Computed values

melt-quenched amorphous Ge35Si16Te49; r²SCAN+rVV10 (remark: a learned potential made the glass); density 5.037 g/cm³; Young's modulus 29.4 GPa; mean coordination 3.04; mean bond length 2.617 Å; formation energy 0.0798 eV/atom
melt-quenched amorphous Zn0.33Sn0.27Mg0.21Ge0.19O1.46; r²SCAN+rVV10 (remark: a learned potential made the glass); density 5.320 g/cm³; Young's modulus 112 GPa; mean coordination of the cations 4.94; mean bond length 1.989 Å; formation energy -1.92 eV/atom
amorphous Hf94Si6 oxynitride with 32% N; r²SCAN+rVV10 (remark: a learned potential made the glass); density 9.244 g/cm³; Young's modulus 139 GPa; mean coordination of the cations 5.83; mean bond length 2.104 Å; formation energy -2.98 eV/atom
melt-quenched amorphous Ga0.5In0.27Sn0.23O1.615; r²SCAN+rVV10 (remark: a learned potential made the glass); density 6.136 g/cm³; Young's modulus 122 GPa; mean coordination of the cations 5.25; mean bond length 2.019 Å; formation energy -1.88 eV/atom
melt-quenched amorphous Mg0.52Si0.48O1.48; a learned potential; density 2.657 g/cm³; number density 79.69 atoms/nm³; mean coordination of the cations 4.421
melt-quenched amorphous Hf0.27Ta0.27Ti0.24Nb0.22O2.245; r²SCAN+rVV10 (remark: a learned potential made the glass); density 6.511 g/cm³; Young's modulus 107 GPa; mean coordination of the cations 5.86; mean bond length 2.005 Å; formation energy -3.21 eV/atom
melt-quenched amorphous In0.63Sn0.37O1.685; r²SCAN+rVV10 (remark: a learned potential made the glass); density 6.773 g/cm³; Young's modulus 119 GPa; mean coordination of the cations 5.71; mean bond length 2.123 Å; formation energy -1.78 eV/atom
melt-quenched amorphous Al0.54Si0.34Y0.12O1.67; a learned potential; density 2.943 g/cm³; number density 76.94 atoms/nm³; mean coordination of the cations 4.477
amorphous Hf61Ta31Ba8 oxide; r²SCAN+rVV10 (remark: a learned potential made the glass); density 8.643 g/cm³; Young's modulus 128 GPa; mean coordination of the cations 6.48; mean bond length 2.155 Å; formation energy -3.49 eV/atom
melt-quenched amorphous Si0.71Mg0.29O1.71; a learned potential; density 2.401 g/cm³; number density 72.10 atoms/nm³; mean coordination of the cations 4.178
a-Ti0.7Al0.3; r²SCAN (remark: a learned potential made the glass); density 4.103 g/cm³; mean coordination 12.2; mean bond length 2.870 Å; formation energy -0.133 eV/atom
melt-quenched amorphous As20Ge41Sn8Te31; r²SCAN+rVV10 (remark: a learned potential made the glass); density 5.488 g/cm³; Young's modulus 35.4 GPa; mean coordination 3.21; mean bond length 2.638 Å; formation energy 0.0640 eV/atom
melt-quenched amorphous As7P13Se80; r²SCAN+rVV10 (remark: a learned potential made the glass); density 4.029 g/cm³; Young's modulus 13.2 GPa; mean coordination 2.20; mean bond length 2.346 Å; formation energy 0.0446 eV/atom
melt-quenched amorphous La0.42Al0.3Sc0.28O1.5; r²SCAN+rVV10 (remark: a learned potential made the glass); density 4.912 g/cm³; Young's modulus 101 GPa; mean coordination of the cations 5.80; mean bond length 2.234 Å; formation energy -3.61 eV/atom
melt-quenched amorphous Ga17Sb32Te51; r²SCAN+rVV10 (remark: a learned potential made the glass); density 5.703 g/cm³; Young's modulus 25.4 GPa; mean coordination 2.92; mean bond length 2.783 Å; formation energy -0.106 eV/atom
melt-quenched amorphous Si0.63Al0.37OxNy (N/(N+O) = 0.12); r²SCAN+rVV10 (remark: a learned potential made the glass); density 2.605 g/cm³; Young's modulus 107 GPa; mean coordination of the cations 4.13; mean bond length 1.706 Å; formation energy -2.75 eV/atom
amorphous zirconium lanthanum yttrium hafnium oxide (La/(Zr+La+Y+Hf) = 0.28, Y/(Zr+La+Y+Hf) = 0.19, Hf/(Zr+La+Y+Hf) = 0.17); r²SCAN+rVV10 (remark: a learned potential made the glass); density 6.337 g/cm³; Young's modulus 119 GPa; mean coordination of the cations 6.57; mean bond length 2.271 Å; formation energy -3.75 eV/atom
melt-quenched amorphous Ti0.6La0.4O1.8; r²SCAN+rVV10 (remark: a learned potential made the glass); density 4.995 g/cm³; Young's modulus 96.8 GPa; mean coordination of the cations 6.29; mean bond length 2.209 Å; formation energy -3.56 eV/atom
amorphous silicon aluminum titanium boron oxide (Al/(Si+Al+Ti+B) = 0.1, Ti/(Si+Al+Ti+B) = 0.09, B/(Si+Al+Ti+B) = 0.06); r²SCAN+rVV10 (remark: a learned potential made the glass); density 2.318 g/cm³; Young's modulus 57.8 GPa; mean coordination of the cations 3.99; mean bond length 1.642 Å; formation energy -2.96 eV/atom
melt-quenched amorphous As24Ge11.5Sb10Se54.5; a learned potential; density 4.432 g/cm³; number density 32.73 atoms/nm³; mean coordination 2.607
melt-quenched amorphous Sn0.45Zn0.39In0.16O1.53; r²SCAN+rVV10 (remark: a learned potential made the glass); density 6.354 g/cm³; Young's modulus 116 GPa; mean coordination of the cations 5.25; mean bond length 2.059 Å; formation energy -1.71 eV/atom
melt-quenched amorphous As19Ge17S5Se59; r²SCAN+rVV10 (remark: a learned potential made the glass); density 4.173 g/cm³; Young's modulus 14.9 GPa; mean coordination 2.53; mean bond length 2.390 Å; formation energy -0.130 eV/atom
a-B16Fe68Nb16; r²SCAN (remark: a learned potential made the glass); density 7.656 g/cm³; mean coordination 12.2; mean bond length 2.571 Å; formation energy 0.0531 eV/atom
amorphous Fe72Hf16P12; r²SCAN (remark: a learned potential made the glass); density 9.012 g/cm³; mean coordination 12.2; mean bond length 2.663 Å; formation energy -0.144 eV/atom
amorphous Si60Mg40 oxide; r²SCAN+rVV10 (remark: a learned potential made the glass); density 2.657 g/cm³; Young's modulus 86.0 GPa; mean coordination of the cations 4.33; mean bond length 1.805 Å; formation energy -2.97 eV/atom
melt-quenched amorphous Hf0.51Zr0.29Lu0.12Si0.08OxNy (N/(N+O) = 0.29); r²SCAN+rVV10 (remark: a learned potential made the glass); density 7.968 g/cm³; Young's modulus 139 GPa; mean coordination of the cations 5.96; mean bond length 2.124 Å; formation energy -3.02 eV/atom
amorphous Zn50Si28Ga22 oxide; r²SCAN+rVV10 (remark: a learned potential made the glass); density 4.396 g/cm³; Young's modulus 91.4 GPa; mean coordination of the cations 4.27; mean bond length 1.872 Å; formation energy -2.16 eV/atom
a-Co27Nb9Ni54Ti10; r²SCAN (remark: a learned potential made the glass); density 8.515 g/cm³; mean bond length 2.551 Å; formation energy -0.0573 eV/atom
melt-quenched amorphous Zr0.69Sc0.31O1.845; r²SCAN+rVV10 (remark: a learned potential made the glass); density 4.943 g/cm³; Young's modulus 129 GPa; mean coordination of the cations 6.23; mean bond length 2.121 Å; formation energy -3.70 eV/atom
melt-quenched amorphous Hf0.8Y0.2O1.9; r²SCAN+rVV10 (remark: a learned potential made the glass); density 8.595 g/cm³; Young's modulus 142 GPa; mean coordination of the cations 6.44; mean bond length 2.150 Å; formation energy -3.77 eV/atom
a-B27Co58Nb15; r²SCAN (remark: a learned potential made the glass); density 8.229 g/cm³; mean coordination 11.9; mean bond length 2.442 Å; formation energy -0.0853 eV/atom
amorphous Ti50Si30Hf13Al7 oxide; r²SCAN+rVV10 (remark: a learned potential made the glass); density 3.978 g/cm³; Young's modulus 92.8 GPa; mean coordination of the cations 4.95; mean bond length 1.864 Å; formation energy -3.21 eV/atom